Calculated properties

MoSn3S8 in R-3m, P replacing S (next to 3 Sn), substitution level 1/16 by DFT (PBE) -> a 7.492 Å, unit-cell parameter c 17.82 Å, mean dopant–neighbour distance over the 3 closest atoms 2.644 Å, change in cell volume per atom 0.127 %